According to r²SCAN+rVV10, the reaction Si-CH3 + NH3 → Si-NH2 + CH4 of one molecule with one Si-CH3 bond in methylated silica glass (SiCOH) with three Si atoms per methyl group (simulation cell Si30C10O55H30) (attack at the Si of one SiO3C1 unit, 1.83 Å bond taken as typical, leaving C attached to 3 H and 1 Si at 109°, 111° and 112° to this bond) (remark: this method missed its lab check on reaction energies; the glass is a bond-switching model) has a change in Gibbs free energy for reaction plus byproduct release to the gas at 1 bar per gaseous species and 25 °C of -0.67 eV, a change in Gibbs free energy for reaction plus byproduct release to the gas at 1 bar per gaseous species and 400 °C of -0.65 eV and a change in Gibbs free energy for reaction plus byproduct release to the gas at 1 bar per gaseous species and 900 °C of -0.62 eV.
At the r²SCAN+rVV10 level, the reaction Si-H + H2S → Si-SH + H2 of one molecule with one Si-H bond in Si44N62H26 supercell representing amorphous SiN:H with 20 at% H (one representative bond, length 1.48 Å, reacting Si center with 1 H and 3 N neighbors, departing H with 1 Si) (remark: this method missed its lab check on reaction energies; the glass is a bond-switching model) shows a change in Gibbs free energy for reaction plus byproduct release to the gas at 1 bar per gaseous species and 25 °C of -0.11 eV, a change in Gibbs free energy for reaction plus byproduct release to the gas at 1 bar per gaseous species and 400 °C of 0.02 eV and a change in Gibbs free energy for reaction plus byproduct release to the gas at 1 bar per gaseous species and 900 °C of 0.15 eV.
According to r²SCAN+rVV10, the reaction Si-O + H2O → Si-OH + H-O of one molecule with one Si-O bond in amorphous Al2SiO5 (at one 1.61 Å bond picked for a low product, with the attacked Si bonded to 4 O, and the leaving O to 1 Si and 1 Al at an angle of 113° to the bond) (remark: this method missed its lab check on reaction energies; a learned potential made the glass; other bonds change too; the search is unsure in glasses with a metal) has a reaction free energy (25 °C, 1 bar of each gas) of -0.55 eV, a reaction free energy (400 °C, 1 bar of each gas) of 0.06 eV and a reaction free energy (900 °C, 1 bar of each gas) of 0.83 eV.
According to r²SCAN+rVV10, the reaction Si-H + H2 → Si-H + H2 of one molecule with one Si-H bond in Si40C44H60 model of a-SiC:H at 42 at% H (one 1.49 Å bond chosen for a low-energy saddle point, first coordination shell 1 H + 3 C around the attacked Si and 1 Si around the leaving H) (remark: this method missed its lab check on reaction energies; the glass is a bond-switching model; an exchange, so it measures only a rearrangement of the glass) has a change in Gibbs free energy for reaction plus byproduct release to the gas at 1 bar per gaseous species and 25 °C of 0.00 eV, a change in Gibbs free energy for reaction plus byproduct release to the gas at 1 bar per gaseous species and 400 °C of 0.00 eV and a change in Gibbs free energy for reaction plus byproduct release to the gas at 1 bar per gaseous species and 900 °C of 0.00 eV.
According to r²SCAN+rVV10, the reaction Si-O + HF → Si-F + H-O of one molecule with one Si-O bond in amorphous organosilica (SiCOH) with a quarter of its siloxane linkages replaced by Si-CH2-Si (represented by Si32C16O48H32) (single site chosen for a low-energy product: bond length 1.62 Å, Si under attack with 4 O neighbors, departing O with 2 Si neighbors and a bond angle of 162°) (remark: this method missed its lab check on reaction energies; the glass is a bond-switching model) has a reaction free energy (25 °C, 1 bar of each gas) of -0.13 eV, a reaction free energy (400 °C, 1 bar of each gas) of 0.44 eV and a reaction free energy (900 °C, 1 bar of each gas) of 1.17 eV.
According to r²SCAN+rVV10, the reaction P=O + NH3 → P(NH2)-OH of one molecule with one P=O bond in Si32P4O74 model of phosphosilicate glass with one phosphorus atom per eight silicon atoms (at one 1.45 Å bond picked for a low transition state and for a low product, with the attacked P bonded to 4 O, and the double bond's O to 1 P) (remark: this method missed its lab check on reaction energies; the glass is a bond-switching model) has a reaction free energy (25 °C, 1 bar of each gas) of 0.56 eV, a reaction free energy (400 °C, 1 bar of each gas) of 1.19 eV and a reaction free energy (900 °C, 1 bar of each gas) of 1.99 eV.
According to r²SCAN+rVV10, the reaction B-N + H2 → B-H + H-N of one molecule with one B-N bond in amorphous sp²-bonded BN (at one 1.48 Å bond picked for a low transition state, with the attacked B bonded to 3 N, and the leaving N to 3 B at angles of 102° and 143° to the bond) (remark: this method missed its lab check on reaction energies; the glass is a bond-switching model; other bonds change too) has a reaction free energy (25 °C, 1 bar of each gas) of -0.99 eV, a reaction free energy (400 °C, 1 bar of each gas) of -0.50 eV and a reaction free energy (900 °C, 1 bar of each gas) of 0.15 eV.
According to r²SCAN+rVV10, the reaction Si-O + H2S → Si-SH + H-O of one molecule with one Si-O bond in SiO2 in the amorphous state (attack at the Si of one SiO4 unit, 1.62 Å bond taken as typical, leaving O shared by 2 Si with a bridging angle of 142°) (remark: this method missed its lab check on reaction energies; a learned potential made the glass) has a reaction free energy (25 °C, 1 bar of each gas) of 2.07 eV, a reaction free energy (400 °C, 1 bar of each gas) of 2.68 eV and a reaction free energy (900 °C, 1 bar of each gas) of 3.42 eV.